Computed values

| Compound | Symmetry | Case | Functional | Remark | Result |
|---|---|---|---|---|---|
| isolated Mo adatom on Zr(0001) at an A step (square microfacet) | - | - | transition-state theory on RPBE with PBEsol's prefactor | the same calculation in r2SCAN+rVV10 missed its lab check on barriers; the program warned about an electronic state; the slab's magnetism may be an artefact; the prefactor is assumed, and may be tenfold off; only a scale, as the barrier is under 3 kT | rate per path of descending the step by a hop (100 °C) 3e+11 s⁻¹; rate per path of descending the step by a hop (250 °C) 6.3e+11 s⁻¹; rate per path of descending the step by a hop (400 °C) 9.4e+11 s⁻¹ |
| bixbyite In2O3 | Ia-3 | Al on In's site next to Zn on In's site, charge 0, spin 1/2, on the In site with 6 O at a mean 2.18 Å and the In site with 6 O at a mean 2.19 Å, about C1 symmetry, nucleus: Al with 6 O at 1.91 to 2.02 Å, part of the defect, 1.99 Å from the atom with the most spin | HSE06 | a lower, rearranged state exists; the isotropic part lacks core polarization | principal ²⁷Al hyperfine value (smallest in size) -17.6 MHz; principal ²⁷Al hyperfine value (middle in size) -20.1 MHz; principal ²⁷Al hyperfine value (largest in size) -20.3 MHz |